Task: estimate the r2SCAN+rVV10 result for a SiH/BiBrTe van der Waals heterostructure.
Answer: binding energy between the layers 7.69 meV/Å^2, interlayer separation 2.88 angstrom and interface dipole energy -0.0176 eV